{"compound": "ZnHgS₂", "space_group": "P-4m2, #115", "method": "DFT-HSE06", "remark": "doubtful: it includes the strain energy of another functional's geometry", "mixing enthalpy with respect to F-43m HgS and F-43m ZnS [meV/atom]": 16.78}
{"compound": "ZnHg₃S₄", "space_group": "P-43m, #215", "method": "PBE+D3", "mixing enthalpy with respect to F-43m HgS and F-43m ZnS [meV/atom]": 10.84}